Crystal, Symmetry, Case, Functional, Result
Mg4PBr5, P-62m, "(10-10) surface, 20.4 Å film", PBE0@PBE, EA 2.72 eV
FeB-type hafnium monosilicide, -, "neutral missing hafnium atom, 32 atoms per supercell", optB88-vdW, density of states within about 0.4 eV of the Fermi energy 0.367 states/eV per atom
NiAs-type magnesium telluride, P6_3/mmc, "(10-10) face, 14.7 Å slab", HSEsol, EA 4.27 eV
Hf4CN3, C2/m, -, PET-OMAD-S (machine-learned potential), average volume per atom 11.6 Å³ per atom